When a Zn_{Al}-O_{N} pair in aluminum nitride (AlN) (charge +1, spin 1/2, about Cs symmetry, nucleus: Al with 4 N at 1.87 to 1.91 Å, 1.91 Å from the atom with the most spin, mean of 2 alike) is calculated with hybrid DFT (HSE06) (remark: the isotropic part lacks core polarization), the ²⁷Al principal hyperfine constant Aii (smallest in magnitude) is -20.3 MHz, the principal ²⁷Al hyperfine coupling of second-largest magnitude is -22.5 MHz and the largest-magnitude principal value of the ²⁷Al hyperfine tensor is -23.0 MHz.